First-principles data

Q: What does DSH give for the point defect Ge$_\text{Sb}$ in Mg$_2$InSbN$_4$ (Pmn2$_1$, no. 31) (on 1 of 4 sublattice sites)?
A: The calculated HOMO-LUMO gap is 1.427 eV, the total spin moment m$_s$ of the cell is 1 Bohr magnetons and the highest spin magnetic moment among all atomic sites is 0.530 Bohr magnetons.

Q: What does PBEsol give for the point defect Mn$_\text{Lu}$ in lutetium pyrosilicate (C2/m, no. 12) (on 1 of 6 sublattice sites)?
A: The calculated HOMO-LUMO gap is 0.617 eV.

Q: What does LDA give for Bi substituting for Sb (site 4 of 6) in Ga2Al2AsSb3 (Cm) (1 in 18)?
A: The calculated HOMO-LUMO gap is 0.000 eV.

Q: What does HSE06 give for V substituting for Zr in Ruddlesden-Popper Ba2ZrO4 (I4/mmm) (1 in 5)?
A: The calculated HOMO-LUMO gap is 3.235 eV, the total spin moment m$_s$ of the cell is 1 Bohr magnetons and the highest spin magnetic moment among all atomic sites is 0.855 Bohr magnetons.

Task: estimate the PBEsol result for P substituting for O (site 2 of 4) in CaTe3O8 (C2/c) (1 in 16).
Answer: calculated HOMO-LUMO gap 0.216 eV

Task: estimate the HSE06 result for N substituting for O (3-fold site) in GdNbO4 (C2/c) (1 in 16).
Answer: calculated HOMO-LUMO gap 2.228 eV and highest spin magnetic moment among all atomic sites 6.844 Bohr magnetons

Q: What does DSH give for the point defect Sb$_\text{Se}$ in MgCd$_5$S$_5$Se (P3m1, no. 156) (on 1 of 4 sublattice sites)?
A: The calculated HOMO-LUMO gap is 0.000 eV.

Q: What does r2SCAN give for the point defect Zn$_\text{Sb}^{×}$ (8-fold site) in SrZnSb$_2$ (I4/mmm, no. 139) (simulation box of 40 atoms)?
A: The calculated HOMO-LUMO gap is 0.000 eV.

Q: What does HISS give for stannite Cu2CdGeSe4 (I-42m)?
A: The calculated HOMO-LUMO gap is 1.260 eV.

Task: estimate the optB88-vdW result for a neutral As-on-In antisite in In3Ga4As7 (R3) (28-atom cell).
Answer: calculated HOMO-LUMO gap 0.025 eV

Task: estimate the r2SCAN result for the point defect Zn$_\text{Ga}$ (site 1 of 2) in Ga$_3$AlN$_2$P$_2$ (Amm2, no. 38) (on 1 of 18 sublattice sites).
Answer: calculated HOMO-LUMO gap 0.000 eV

Q: What does LDA give for the point defect v$_\text{Ge}^{×}$ (next to 2 Ge and 2 Si) in SiGe (P$\bar{4}$m2, no. 115) (simulation box of 64 atoms)?
A: The calculated HOMO-LUMO gap is 0.000 eV.

Q: What does HSE06 give for the point defect Ge$_\text{Ga}$ (site 2 of 5) in In$_3$Ga$_5$P$_7$As (Cm, no. 8) (on 1 of 10 sublattice sites)?
A: The calculated HOMO-LUMO gap is 0.000 eV.

Q: What does HSE06 give for Sn$_4$GeS$_4$Se (Cm, no. 8) (remark: doubtful: the k-points may have missed a band edge, or a crossing of bands)?
A: The calculated HOMO-LUMO gap is 0.141 eV.

Task: estimate the HSE06 result for a neutral Te interstitial in GeBiSbTe4 (P2) (28-atom cell).
Answer: calculated HOMO-LUMO gap 0.000 eV

Task: estimate the HSE06+D3(BJ) result for SbTe (P$\bar{3}$m1, no. 164).
Answer: calculated HOMO-LUMO gap 0.035 eV